Computed values

## reaction Ti(CH3CH(CH3)O)* → Ti(CH3C(CH3)O)* + H* on N/Ti-terminated TiN(100)
harmonic transition-state theory on r2SCAN+rVV10//rev-vdW-DF2 results
remark: the same calculation in rev-vdW-DF2 missed its lab check on barriers; the barrier may be too low, as DFT didn't follow the whole path
log10 of the rate constant of the forward reaction in s⁻¹ at 200 °C: 4.7
log10 of the rate constant of the forward reaction in s⁻¹ at 300 °C: 6.3
log10 of the rate constant of the forward reaction in s⁻¹ at 400 °C: 7.4
log10 of the reverse rate coefficient in s⁻¹ per surface site at 300 °C, for unit coverages of the reacting species: 13.1

## substitutional defect Hf_W in an unsupported 2H-WSe2 sheet one monolayer thick
HSE06 results
remark: such values missed their lab check
(-/2-) defect level above the top of the valence band: 1.58 eV
(-/2-) defect level below the bottom of the conduction band: 0.50 eV
(-1/-2) charge transition level relative to the vacuum level: -3.90 eV

## hexagonal aluminum nitride (AlN) in P63mc, #186, WZ, [0001] compression, other σij = 0
PBEsol results
σ_true (compression positive) at compressive strain ε = 10%: 14.1 GPa

## gas-phase reaction SnCl3Br → SnCl3 + Br
ωB97M-V//PBE0-D3(BJ) results
BDE at 298 K: 286.9 kJ/mol
ΔG_rxn at 298 K and 1 bar: 246 kJ/mol
ΔG_rxn at 500 K and 1 bar: 217 kJ/mol
ΔG_rxn at 700 K and 1 bar: 188 kJ/mol

## amorphous ternary oxide containing gallium and zinc in a mole ratio of 5 to 1, O atom (bonded to 3 Ga; 3.47 Å from the defect) at interstitial H (charge -1; as a hydroxyl; nearest metals Ga at 2.4 Å, Ga at 2.4 Å, Zn at 2.9 Å, Ga at 2.9 Å and Ga at 3.3 Å)
r2SCAN results
remark: such values missed their lab check; a learned potential made the glass; metals trap two of the electrons, and in HSE06 such forms are almost never as stable as charge +1
¹⁷O NMR quadrupolar coupling parameter C_Q: 6.06 MHz
asymmetry parameter η of the electric field gradient tensor: 0.43

## HfO2 (Pca2₁) doped with Ce at 37.5% of the cation sublattice, zero stress, single Hf20Ce12O64 SQS, lowest-energy unconstrained switching path found, 32 f.u. reversed
HSE06 on r2SCAN+rVV10 geometries results
remark: not checked against measurements; the polar phase is strongly distorted
activation barrier for ferroelectric switching: 1.2 meV per formula unit

## gas-phase ion-pair formation e⁻ + AlMe2(SiH3) → AlMe2⁺ + SiH3⁻ + e⁻
PBE0-D3(BJ)//ωB97X-D3(BJ) results
remark: not checked against measurements
thermodynamic energy threshold E_thr at 0 K: 7.80 eV

## In-P scission by HOAc (aqueous, InP modeled as the cluster In(OH)2(H2O)-PH2), explicit solvation by 3 further H2O, 1 mol dm⁻³ etchant, mechanism in which the metal first coordinates the new ligand
B3LYP-D4/C-PCM results
remark: this method missed its lab check; the metal has fewer neighbors than in many solids, so may react far more easily than its film; the metal may hold too few waters; ωB97M-V's barriers on metals are below measured ones
Gibbs free energy increase at 25 °C between the two points that define the ωB97M-V barrier: 93.0 kJ/mol

## amorphous ternary oxide containing indium and zinc in a mole ratio of 1 to 3, O atom (bonded to 4 Zn; 3.26 Å from the defect) (the higher in coupling of 2 such) at an O vacancy holding one H (charge -1; as H on metal; the missing O was bonded to 1 In and 3 Zn; nearest metals Zn at 1.5 Å, Zn at 2.0 Å, Zn at 2.1 Å, In at 2.1 Å and In at 3.5 Å)
r2SCAN results
remark: such values missed their lab check; a learned potential made the glass; it may ionize in a larger cell; metals trap two of the electrons, and in HSE06 such forms are almost never as stable as charge +1
¹⁷O NMR quadrupolar coupling parameter C_Q: 1.76 MHz
asymmetry parameter η of the electric field gradient tensor: 0.40

## gas-phase reaction PtCpMe3 → PtCpMe2 + Me
a collision-limit estimate on r2SCAN-D4//PBE0-D3(BJ) results
remark: not checked against measurements
upper bound on log10(k∞/s⁻¹) at 200 °C: -3.5
upper bound on log10(k∞/s⁻¹) at 300 °C: 0.4
upper bound on log10(k∞/s⁻¹) at 400 °C: 3.1

## tetragonal (P42/nmc) ZrO2 with Sn on 3.12% of the cation sites and uncompensated vacancies on 3.12% of the O sites, stress-free, one quasi-random Zr31SnO62 cell
r2SCAN+rVV10 results
effective coordination number of tin: 3.7
average bond distance of Sn to its bonded neighbors: 2.332 Å
effective coordination number of zirconium: 6.5
average bond distance of Zr to its bonded neighbors: 2.147 Å
effective coordination number of oxygen: 3.3
average bond distance of O to its bonded neighbors: 2.150 Å

## zinc-blende GaAs in F-43m, Sb on Ga's site, neutral, 1e20 defects/cm³
r2SCAN + T-matrix and Boltzmann transport results
remark: this method missed its lab check; rough, as its electronic state depends on the k-points
phonon thermal conductivity at 300 K with mean free paths limited to 20 nm by boundary scattering: 5.21 W m⁻¹ K⁻¹
phonon thermal conductivity at 300 K with mean free paths limited to 100 nm by boundary scattering: 8.97 W m⁻¹ K⁻¹
phonon thermal conductivity at 300 K with mean free paths limited to 1000 nm by boundary scattering: 12.1 W m⁻¹ K⁻¹